We ran r²SCAN+rVV10 on RbV3Sb5 (space group P6/mmm) and found that its density is 5.93 g/cm³, its energy above competing phases is 6 meV/atom, its cohesive energy is 3.61 eV/atom and its states at Fermi level is 0.33 per eV per atom. We ran DFT-r2SCAN on LuCu5S4 (space group Pmc21) and found that its density is 6.34 g/cm³ and its cohesive energy is 4.26 eV/atom. Experiment gives LuCu5S4 (hexagonal Cu5RTe4 type) a density of 5.6 g/cm³ (X-ray density). When VMoF6 (space group R-3) is calculated with r²SCAN+U, the density is 4.10 g/cm³ and the energy above competing phases is -4 meV/atom. We ran r²SCAN+U on LiReO4 (space group Cmc2_1, orthorhombic) and found that its density is 3.62 g/cm³ and its energy above competing phases is 18 meV/atom. In experiments on LiReO4 (P-1), the density is 4.81 g/cm³. We ran DFT-r2SCAN on MnNb4S8 (space group P63/mmc) and found that its density is 4.65 g/cm³, its energy above competing phases is -10 meV/atom, its cohesive energy is 5.35 eV/atom and its states at Fermi level is 0.39 per eV per atom. As measured, Mn0.25NbS2 (alloy, hexagonal, P63/mmc) has a density of 4.65 g/cm³. When CaAu2(CN)4 (space group P2/m, monoclinic) is calculated with DFT-r2SCAN, the density is 4.47 g/cm³ and the cohesive energy is 5.41 eV/atom. We ran DFT-r2SCAN on ZrCo (space group Cmcm) and found that its density is 7.60 g/cm³, its energy above competing phases is 106 meV/atom, its cohesive energy is 5.42 eV/atom and its states at Fermi level is 0.68 per eV per atom. In the lab, ZrCo (Pm-3m) shows a density of 7.7 g/cm³. We ran r²SCAN+rVV10 on AcThS3 (space group Pnma) and found that its density is 7.36 g/cm³, its energy above competing phases is 34 meV/atom, its cohesive energy is 6.30 eV/atom and its states at Fermi level is 0.37 per eV per atom. We ran DFT-r2SCAN on SnH4 (space group C2/c, monoclinic) and found that its density is 2.48 g/cm³, its energy above competing phases is 254 meV/atom and its cohesive energy is 2.26 eV/atom. When NaThCoH6 (space group F-43m) is calculated with DFT-r2SCAN, the density is 6.26 g/cm³, the energy above competing phases is 0 meV/atom and the cohesive energy is 3.28 eV/atom. When Cu2FeSnS4 (space group I-42m) is calculated with DFT-r2SCAN, the density is 4.53 g/cm³, the energy above competing phases is 21 meV/atom and the cohesive energy is 3.92 eV/atom. When it is measured, the density is 4.44 g/cm³ (tetragonal (stannite), calculated from lattice parameters, X-ray). When VPt3 (space group P63/mmc) is calculated with DFT-PBE, the density is 17.62 g/cm³, the energy above competing phases is 20 meV/atom, the cohesive energy is 5.94 eV/atom and the states at Fermi level is 1.24 per eV per atom. When Li5Cu10Al2Si3 (space group C2/m, monoclinic) is calculated with DFT-r2SCAN, the density is 5.64 g/cm³, the energy above competing phases is 26 meV/atom, the cohesive energy is 3.61 eV/atom and the states at Fermi level is 0.24 per eV per atom. We ran DFT-r2SCAN on Cs2ThMo3O12 (space group R3, rhombohedral) and found that its density is 4.79 g/cm³, its energy above competing phases is 75 meV/atom and its cohesive energy is 5.73 eV/atom. When Cs2ThMo3O12 (Pnnm) is measured, the density is 4.727 g/cm³ (single crystal, X-ray density, X-ray structure determination). When BeSiN2 (space group P3m1) is calculated with DFT-PBE, the density is 3.55 g/cm³, the energy above competing phases is 317 meV/atom and the cohesive energy is 5.59 eV/atom. Experimentally, BeSiN2 (wurtzite, P63mc) has a density of 3.24 g/cm³ (calculated from lattice parameters, X-ray). When LiNiPO4 (space group Imma, orthorhombic) is calculated with r²SCAN+U, the density is 4.31 g/cm³ and the energy above competing phases is 54 meV/atom.